Computed values

O vacancy near the interface of SiO2 on Si0.75Ge0.25(001) at the in-plane lattice constant of Si, 2.0 Å into the amorphous SiO2 from interface 1, total charge 0, reaction: Si-Si + HF → Si-F + H-Si; RPBE (remark: one path at one site in one model; may include a change elsewhere in the stack; not checked against measurements); forward activation energy 1.11 eV; reverse activation energy 2.10 eV; ΔE_rxn -1.00 eV
Si dangling bond back-bonded to three O atoms near the interface of SiO2 on Si0.5Ge0.5(001) strained to Si, 3.6 Å into the amorphous SiO2 from interface 2, total charge 0, reaction: Si• + H2S → Si-SH + H; RPBE (remark: one path at one site in one model; an end point may not be fully relaxed; no saddle lies above both ends; not checked against measurements); forward activation energy 0.31 eV; reverse activation energy 0.00 eV
C3≡Si• dangling bond near the SiO2/4H-SiC polar-face interfaces, model 3, 0.6 Å into the 4H-SiC from interface 1, the Si face, (0001), of 4H-SiC against SiO2, total charge 0, reaction: Si• + HCl → Si-Cl + H; RPBE (remark: one path at one site in one model; the released atom ends up bonded, not free; not checked against measurements); forward activation energy 0.56 eV; reverse activation energy 2.58 eV; ΔE_rxn -2.02 eV